Simulation summary

According to PET-MAD-S 1.6 (machine-learned potential), WSnLi$_6$S$_8$ (P$\bar{4}$2m) (on the lattice of Li6GeWS8) has a bulk elastic modulus of 11 GPa.

At the DFT-LDA level, Ti$_2$CaPbO$_6$ (P4/mmm) shows an atomic volume of 11 Å^3/atom.